Computed values

r²SCAN+rVV10 predicts that a surface O atom (bonded to 4 In; 2.2 Å below the surface's top heavy atom; one of 3 alike) of fluorinated bixbyite In2O3(111) with a bridging fluorine density of 3.4 × 10¹⁴ cm⁻² has an O-In bond length (min) of 2.07 Å and a longest O-In bond distance of 2.34 Å.